{"compound": "hexagonal BaPt₃Cu₂", "space_group": "P6/mmm, no. 191", "method": "MACE-MPA-0 (machine-learned potential)", "elastic constant C44 [GPa]": 47.99, "Poisson's ratio (Hill average)": 0.310, "longitudinal speed of sound in a polycrystal [km/s]": 3.794, "transverse speed of sound in a polycrystal [km/s]": 1.991, "elastic Debye temperature [K]": 250.4}